Simulation summary

Formula; Method; Result
oxygen adsorbed on a single atomic layer of iridium on osmium (0001) subjected to -4.2% strain; BEEF-vdW (Quantum ESPRESSO); "O adsorption energy at 1/4 ML coverage -1.20 eV; oxygen adsorption energy for the coverage step from 1/4 to 1/2 ML -0.645 eV; adsorbate-induced work function change at 1/4 ML 0.68 eV; perpendicular O vibrational frequency at 1/4 ML 488 1/cm"
O/Pb(111) (ε = +3%); PET-MAD (a learned potential); "O adsorption energy at 1/4 ML coverage -2.44 eV; oxygen adsorption energy for the coverage step from 1/4 to 1/2 ML -2.57 eV; adsorption energy of oxygen on increasing the coverage from 1/2 to 1 ML -2.68 eV; perpendicular O vibrational frequency at 1/4 ML 259 1/cm"